Computed values

r²SCAN predicts that CuIn₃Pt₂Sc₃ (space group P6̄2m) has a wavelength (dip in reflectance) of 430 nm and a reflectance (dip in reflectance) of 45 %.
r2SCAN+rVV10 predicts that Sr2PdBr (space group P21/m) has a wavelength (dip in reflectance) of 400 nm and a reflectance (dip in reflectance) of 23 %.
r²SCAN predicts that CoIrMn₂ (space group I4̄m2) has a wavelength (dip in reflectance) of 570 nm and a reflectance (dip in reflectance) of 53 %.
r²SCAN predicts that BiSTi₂ (space group R3̄m) has a wavelength (dip in reflectance) of 520 nm and a reflectance (dip in reflectance) of 49 %.
r²SCAN gives CuGa₈In₂ (space group P4/mmm) a wavelength (dip in reflectance) of 510 nm and a reflectance (dip in reflectance) of 81 %.
r²SCAN predicts that Mg₂NRh₆ (space group Fm3̄m) has a wavelength (dip in reflectance) of 420 nm and a reflectance (dip in reflectance) of 45 %.
r²SCAN predicts that DyMg (space group Pm3̄m) has a wavelength (dip in reflectance) of 480 nm and a reflectance (dip in reflectance) of 52 %.
r²SCAN gives BaCoSi2 (space group Pmmn) a wavelength (dip in reflectance) of 440 nm and a reflectance (dip in reflectance) of 34 %.
r²SCAN gives Cu₃Pd₃Ti₂ (space group R32) a wavelength (dip in reflectance) of 520 nm and a reflectance (dip in reflectance) of 45 %.
r²SCAN predicts that Al₄RuSr (space group Pmma) has a wavelength (dip in reflectance) of 710 nm and a reflectance (dip in reflectance) of 40 %.
r2SCAN+rVV10 gives Ca₂LaSe₄Y (space group P2/m) a wavelength (dip in reflectance) of 500 nm and a reflectance (dip in reflectance) of 9 %.
r²SCAN predicts that nickel digermanide (space group C2/m) has a wavelength (dip in reflectance) of 400 nm and a reflectance (dip in reflectance) of 55 %.
r²SCAN gives Ti2Pd2Pt (space group Cmcm) a wavelength (dip in reflectance) of 740 nm and a reflectance (dip in reflectance) of 45 %.
r²SCAN gives AgAlLaY (space group F4̄3m) a wavelength (dip in reflectance) of 500 nm and a reflectance (dip in reflectance) of 47 %.
r²SCAN gives RhPdZn2 (space group Fm-3m) a wavelength (dip in reflectance) of 610 nm and a reflectance (dip in reflectance) of 52 %.
r²SCAN predicts that NbPdS₂ (space group P6₃/mmc) has a wavelength (dip in reflectance) of 470 nm and a reflectance (dip in reflectance) of 31 %.
r²SCAN predicts that Hf₃Rh₄Ti (space group P4/mmm) has a wavelength (dip in reflectance) of 510 nm and a reflectance (dip in reflectance) of 35 %.
r²SCAN predicts that BaAu3As (space group I4mm) has a wavelength (dip in reflectance) of 600 nm and a reflectance (dip in reflectance) of 45 %.
r²SCAN gives YSc3Se4 (space group Cmmm) a wavelength (dip in reflectance) of 420 nm and a reflectance (dip in reflectance) of 6 %.
r²SCAN gives AuFrSn₂ (space group Cmcm) a wavelength (dip in reflectance) of 490 nm and a reflectance (dip in reflectance) of 42 %.
r2SCAN+rVV10 gives AuCuSe₄Sn₂ (space group Fmm2) a wavelength (dip in reflectance) of 430 nm and a reflectance (dip in reflectance) of 34 %.
r²SCAN predicts that Er3NiAl3Ge2 (space group P-62m) has a wavelength (dip in reflectance) of 570 nm and a reflectance (dip in reflectance) of 47 %.
r²SCAN gives Al₁₂RhSc₄ (space group Im3̄m) a wavelength (dip in reflectance) of 650 nm and a reflectance (dip in reflectance) of 56 %.
r2SCAN+U gives FeO₆SnSr₂ (space group Fm3̄m) a wavelength (dip in reflectance) of 610 nm and a reflectance (dip in reflectance) of 5 %.